Computed values

LDA (VWN) predicts that MnSe [P-3m1] has a net moment of 0.0 μB/atom. r²SCAN+D3(BJ) predicts that TaSe2 [R-3m] (same cell size and shape as TaS2) has an elastic constant C33 of 147.7 GPa, an elastic constant C44 of 31.24 GPa and a Poisson's ratio (Hill average) of 0.272.